DFT results

When Al(CH3)2 adsorbed on Al-terminated Al3Ta(110) precovered with 5.7 I per nm² (1.4 nm² cell) is calculated with RPBE//rev-vdW-DF2 (remark: the same calculation in rev-vdW-DF2 missed its lab check on clean surfaces; an adsorbed state may be short-lived; it binds differently on the clean surface), the weakening of adsorption relative to the clean surface (positive if weaker) is -0.52 eV.
We ran HSE06 ΔSCF on r2SCAN geometries on molybdenum at the indium position next to nitrogen at the oxygen position in c-In2O3 (charge +2, on the In site with 6 O at 2.13 to 2.23 Å, atom: N with 1 Mo at 1.75 Å and 3 In at 2.36 to 2.45 Å, part of the defect) (remark: such values missed their lab check) and found that its N 1s core-level binding energy shift relative to substitutional N on the O site in charge state -1 is 2.79 eV.
When an N atom (bonded to N, and to Hf of the surface) of intact adsorbed N2 on fluorinated monoclinic HfO2(001) with 7.6 × 10¹⁴ bridging F atoms/cm² (adsorption density 0.95 nm⁻²) is calculated with r2SCAN+rVV10 (remark: one of several forms of this termination; the surface is metastable, as it has a lower form), the nitrogen–nitrogen bond length is 1.09 Å, the r(N_ads–Hf_surf) is 2.54 Å and the z coordinate relative to the highest non-hydrogen atom of the slab without adsorbate is 1.2 Å.
We ran r2SCAN on hafnium at the silicon position in β-Si3N4 (net charge -2 e) and found that its interatomic separation r(Hf-N) for the 2 N atoms closest to Hf is 2.00 Å, its k_stretch(Hf–N) for the 2 nearest N atoms is 17.0 eV/Å², its distance between Hf and its 3rd closest N neighbor is 2.04 Å, its k_stretch(Hf–N) for the 3rd nearest N is 16.2 eV/Å², its interatomic distance r(Hf–N) to the 4th closest N atom is 2.10 Å and its bond-stretching force constant k between Hf and its 4th closest N atom is 10.6 eV/Å².
When an O atom (bonded to 2 In and 2 Zn; 2.49 Å from the defect) at an O vacancy with one H 4.1 Å away (charge -1; as H on metal; the missing O was bonded to 2 In and 2 Zn; the metals nearest to the vacant site are Zn at 1.6 Å, In at 1.8 Å, In at 2.5 Å, In at 3.1 Å and Zn at 3.3 Å) in amorphous indium zinc oxide with an atomic In:Zn ratio of 1:1 is calculated with r2SCAN (remark: such values missed their lab check; a learned potential made the glass; metals trap two of the electrons, and in HSE06 such forms are almost never as stable as charge +1), the NQCC C_Q for ¹⁷O is -2.62 MHz and the EFG tensor asymmetry is 0.66.
When a surface Pt atom (bonded to 2 H and 9 Pt; 0.1 Å above the adsorbate-free surface's top heavy atom; one of 2 alike) beside reacted Si2H6 (split into 2 × SiH (on Pt) and 4 × H (on Pt)) on bare Pt(111) (coverage 0.94 per nm²) is calculated with RPBE ΔSCF on r2SCAN+rVV10 geometries (remark: its lab check passed, but had no case like this; other products may be lower), the Pt 4f7/2 binding energy (referenced to the Fermi level, calibrated to one measured line) is 70.99 eV and the Pt 4f7/2 core-level shift with respect to the substrate line is -0.07 eV.
We ran PBEsol on HfO2 in the polar orthorhombic Pca2_1 structure with Al replacing 3.12% and Y replacing 3.12% of the cations, charge-balanced by vacancies on 1.56% of the O sites (mechanically free, single SQS configuration Hf30AlYO63, uniform polarization flip, spacer layers turn polar and polar layers turn into spacers) (remark: the same calculation in r2SCAN+rVV10 missed its lab check; another path to the same state is lower; real films switch at far lower fields) and found that its intrinsic coercive field for forward switching, from the steepest slope of the energy path is 15.2 MV/cm and its intrinsic coercive field for backward switching, from the steepest slope of the energy path is 11.6 MV/cm.
When an H atom (neighbours Ga at 1.73 Å (which has 4 O), In at 1.82 Å (4 O); nearest O at 2.34 and 2.49 Å) at an O vacancy with one H 4.3 Å away (charge -1; as H on metal; the missing O was bonded to 2 In and 1 Ga; the metals nearest to the vacant site are In at 1.8 Å, In at 2.0 Å, In at 2.2 Å, In at 2.3 Å and In at 3.8 Å) in amorphous indium gallium oxide with an atomic In:Ga ratio of 2:1 is calculated with LAK on r2SCAN geometries (remark: such values missed their lab check, which had only other elements; a learned potential made the glass; it may ionize in a larger cell; metals trap two of the electrons, and in HSE06 such forms are almost never as stable as charge +1), the quadrupolar coupling C_Q(²H) is 0.098 MHz and the EFG tensor asymmetry is 0.08.
We ran optB88-vdW//rev-vdW-DF2 on dissociation of adsorbed CN into C* and N* on Ir(100) (remark: the same calculation in rev-vdW-DF2 missed its lab check) and found that its activation barrier relative to the adsorbed reactant is 1.50 eV.
We ran r2SCAN+rVV10 on an S atom (in Cl2S, which has no bond to the surface; bonded to 2 Cl) of reacted SOCl2 (split into Cl2S (with no bond to the surface) and O (on Si)) on Cl-covered Si(100)-p(2×1) with all dimers doubly occupied (one Cl per dimer Si) (adsorption density 0.85 nm⁻²) (remark: other products may be lower) and found that its interatomic distance between bonded S and Cl atoms is 2.02 Å and its z coordinate relative to the highest non-hydrogen atom of the slab without adsorbate is 1.9 Å.
When F occupying the oxygen site in amorphous 1:3:2 In-Ga-Zn oxide (O site, original bond lengths Ga–O 1.85 Å, In–O 2.06 and 2.12 Å, Zn–O 2.47 Å, EF at the CBM, referenced to ½F2 and ½O2) is calculated with HISS (remark: a learned potential made the glass; not checked against measurements; one site in one model; it settled at another place or with other bonds), the defect formation energy, q = +1 is -0.71 eV.
When the elementary step SiH3CH3* → SiH2CH3* + H* on CoSi(100) (Co/Si termination) precovered with 1.9 ethylcyclopentadienyl (EtCp) per nm² (lateral cell area: 1.56 nm²) is calculated with harmonic transition-state theory on optB88-vdW//rev-vdW-DF2 (remark: the same calculation in rev-vdW-DF2 missed its lab check on clean surfaces' barriers), the log10 of the reverse reaction rate per site in s⁻¹ at unit coverages and 300 °C is 9.3 and the log10 of the unblocked reaction probability per gas-surface encounter at 300 °C (no blocking by the layer) is 0.0.